formula, symmetry, case, theory, remark, result
NbSnS2, No. 194, "Se_S center, site fraction 1/16", DFT (PBEsol), -, substitution energy 0.55 eV
ScIr3, -, "(111) film, about 9 Å thick, with La for the outermost Sc", DFT (PBEsol), -, work function 2.80 eV
Pt2GeSi, No. 31, -, WC, doubtful: it includes the strain energy of another functional's geometry, formation energy -0.55 eV per atom
PdCo5NiAgIn4, No. 25, -, DFT (PBE), -, volume 17.1 Å³ per atom
Ge3Si, No. 44, "(010)-oriented surface, hydrogen-terminated film, 19.6 Å thick", r2SCAN meta-GGA, -, electron affinity 3.73 eV
Zn3SeTe2, No. 21, -, PET-MAD-S 1.6 (machine-learned potential), -, formation energy -0.67 eV per atom
Sc2AlIn3N6, C2/m, "(010) surface, 14.3 Å film", DFT-LDA, -, ionization potential 4.27 eV
BeZnSTe, No. 8, "(010)-oriented surface, 7.7 Å thick layer", DFT (PBEsol), -, mean distance to the nearest neighbour 2.214 Å; distance between the film's outermost nuclei 6.628 Å; shortest distance between two atoms 2.032 Å